Computed values

1. Fe2Rh5Pd in I4/mmm: DFT-PBEsol magnetic moment per atom 0.00 μ_B/atom
2. MoTlOF$_2$ in No. 123, P4/mmm atomic arrangement: DFT-PBEsol magnetic moment per atom 0.00 μ_B/atom
3. Ti$_3$Cr$_2$C$_2$N$_3$ in No. 107, under 12 GPa pressure: DFT (LDA) magnetic moment per atom 0.26 μ_B/atom
4. VSn$_2$S$_4$Se$_2$ in No. 164: HSE06+D3(BJ) magnetic moment per atom 0.11 μ_B/atom
5. ReRuFeAl in No. 216: DFT (r2SCAN) magnetic moment per atom 0.60 μ_B/atom
6. Ir2CoZn in C2/m, spins parallel: DFT (r2SCAN) magnetic moment per atom 0.66 μ_B/atom
7. Pb2CoO2Cl2 in I4/mmm: hybrid DFT (HSE06) magnetic moment per atom 0.43 μ_B/atom
8. UCo$_2$Ge$_2$ in No. 123: DFT (r2SCAN) (remark: doubtful) magnetic moment per atom 0.05 μ_B/atom
9. MnCr$_2$PbSe$_6$ in No. 146: DFT-PBEsol magnetic moment per atom 0.90 μ_B/atom
10. MoAu4 in C2/m, +1% biaxial strain in the (010) plane: DFT (r2SCAN) magnetic moment per atom 0.00 μ_B/atom
11. FeCuGa$_2$ in No. 123, -2.4% uniaxial deformation along [001]: DFT (LDA) (remark: doubtful: it relaxed to a cell whose proportions differ from the given one's by over 8%) magnetic moment per atom 0.00 μ_B/atom
12. Mn2Fe5Co in P4mm: DFT-PBEsol magnetic moment per atom 1.85 μ_B/atom
13. C$_4$H$_{24}$Cl$_2$N$_8$NiO$_8$Se$_4$ in No. 2: MGGAC magnetic moment per atom 0.04 μ_B/atom
14. Mn$_2$Ge in No. 194, -3% uniaxial deformation along [0001]: mBEEF magnetic moment per atom 2.08 μ_B/atom
15. ScCr2Ge2 in I4/mmm, -0.5% biaxial strain in the (001) plane: DFT-PBEsol magnetic moment per atom 0.00 μ_B/atom
16. iron thiochromite in No. 227, uniaxial [001] strain of +1%, laterally clamped: DFT-PBEsol magnetic moment per atom 0.29 μ_B/atom; vs experiment: unstrained FeCr2S4 (spinel, Fd-3m): saturation moment per atom 0.214 μB
17. Mn$_2$MoSeTe$_5$ in No. 8: r2SCAN+rVV10 (remark: doubtful) magnetic moment per atom 0.54 μ_B/atom
18. Ni3AgCu4 in P2/m: DFT-PBEsol magnetic moment per atom 0.02 μ_B/atom
19. manganese(II) telluride in No. 216, ε$_{biax}$ = +1.5% in the (111) plane, all other strains zero: DFT (r2SCAN) magnetic moment per atom 2.50 μ_B/atom
20. BaCuTiH$_6$ in No. 216, fixed SrCuTiH$_6$ cell: DFT-PBEsol magnetic moment per atom 0.12 μ_B/atom
21. Rb2VBr5 in I4mm, -2.4% uniaxial strain along [001]: hybrid DFT (HSE06) magnetic moment per atom 0.25 μ_B/atom
22. Fe$_7$Ni$_3$ in No. 12, -1% uniaxial deformation along [001]: DFT-PBEsol magnetic moment per atom 1.72 μ_B/atom; vs experiment: unstrained Fe0.7Ni0.3 (alloy, fcc, Fm-3m): saturation moment per atom 1.16 μB (powder, 5 K, 5 μm single-crystal particles, magnetization curve extrapolation)
23. YbMn$_2$Ge$_2$ in No. 139: DFT-PBEsol (remark: not the ground state; 4f moments left out) magnetic moment per atom 0.79 μ_B/atom
24. Sr$_2$HfNiO$_6$ in No. 123, biaxially strained by -1.5% in the (110) plane: DFT (LDA) magnetic moment per atom 0.02 μ_B/atom